First-principles data

HfTiO4 (P21212) was studied in PBE0, where its calculated widest gap in the density of states around E$_{F}$ equals 5.003 eV and its calculated gap between the highest occupied and lowest unoccupied levels equals 5.003 eV. Experimentally, HfTiO4 (orthorhombic, Pbcn) has an optical gap of 3.42 eV (nanostructure, nanocrystalline sputtered film, allowed indirect transition, optical transmission).
Within HSE, Ga$_{2}$AlAs$_{3}$ (Cm, #8) is found to have a calculated widest gap in the density of states around E$_{F}$ of 1.596 eV and a calculated gap between the highest occupied and lowest unoccupied levels of 1.596 eV.